crystal, symmetry, system, functional, remark, result
ZrTiSbP, P63mc, -, DFT (r2SCAN), -, superconducting temperature at other mu star (0.10) 0.00 K; superconducting temperature at other mu star (0.16) 0.00 K
PrAgPb, P63mc, -, r²SCAN with spin–orbit coupling, "The undoped crystal's own electrons and holes change the coefficient by 10 μV/K or more up to 10²⁰ per cm³ at 300 K, up to 10²⁰ at 600 K and up to 10²⁰ at 900 K, and the second set's often at heavier doping and lower temperature too. Those values, of which some even have their sign reversed, hang on the overlap, and on giving electrons and holes the same relaxation time. r2SCAN can close a real gap. In the DFT code and without spin-orbit coupling, HSE06 gives these bands no gap", "undoped conductivity over relaxation time (a, 300 K) 51 ×10¹⁸ per Ω m s; undoped conductivity over relaxation time (a, 600 K) 52 ×10¹⁸ per Ω m s; undoped conductivity over relaxation time (a, 900 K) 53 ×10¹⁸ per Ω m s; undoped conductivity over relaxation time (c, 300 K) 19 ×10¹⁸ per Ω m s; undoped conductivity over relaxation time (c, 600 K) 22 ×10¹⁸ per Ω m s; undoped conductivity over relaxation time (c, 900 K) 26 ×10¹⁸ per Ω m s"
LiUN2, I41/amd, at 300 K, DFT (r2SCAN), -, median free path (heat carriers) 100 nm; median speed (heat carriers) 2.7 km/s; median lifetime (heat carriers) 28 ps
Cu3(AsO4)2, P-1, -, DFT (r2SCAN), -, highest phonon frequency 912 cm-1; highest longitudinal phonon frequency at gamma 912 cm-1; mean phonon frequency 385 cm-1; Debye temperature of the mean phonon frequency 739 K; widest phonon gap 96 cm-1; zero point energy 71.7 meV/atom